{"formula": "Fe3Ni6Ga", "sg": "P21/m", "xc": "DFT-r2SCAN", "nearest neighbours (Ni–Ni) [Å]": 2.41, "nearest neighbours (Ni–Ga) [Å]": 2.43, "nearest neighbours (Fe–Ni) [Å]": 2.45}
{"formula": "Li2RaZn2Ge2", "sg": "R-3m", "xc": "DFT-r2SCAN", "nearest neighbours (Zn–Ge) [Å]": 2.54, "nearest neighbours (Li–Zn) [Å]": 2.73, "nearest neighbours (Ra–Ge) [Å]": 3.54}
{"formula": "Fr₄AtBr₃", "sg": "Cmmm", "xc": "r²SCAN+rVV10", "nearest neighbours (Fr–Br) [Å]": 3.64, "nearest neighbours (Fr–At) [Å]": 3.88}
{"formula": "lanthanum oxysulfide", "sg": "P6₃/mmc", "xc": "DFT-r2SCAN", "nearest neighbours (La–O) [Å]": 2.42, "nearest neighbours (La–S) [Å]": 3.08}
{"formula": "Hf(P₂S₆)₂", "sg": "I4₁/a", "xc": "DFT-r2SCAN", "nearest neighbours (P–S) [Å]": 1.99, "nearest neighbours (Hf–S) [Å]": 2.66}
{"formula": "K₄PdAs₂S₈", "sg": "P1̄", "xc": "r²SCAN+rVV10", "nearest neighbours (As–S) [Å]": 2.14, "nearest neighbours (Pd–S) [Å]": 2.35, "nearest neighbours (K–S) [Å]": 3.09}
{"formula": "K₄Tl₃AuO₈", "sg": "C2/m", "xc": "DFT-r2SCAN", "nearest neighbours (Au–O) [Å]": 2.03, "nearest neighbours (Tl–O) [Å]": 2.19, "nearest neighbours (K–O) [Å]": 2.52}
{"formula": "Sc₃AgC", "sg": "Imma", "xc": "DFT-r2SCAN", "nearest neighbours (Sc–C) [Å]": 2.26, "nearest neighbours (Sc–Ag) [Å]": 2.78}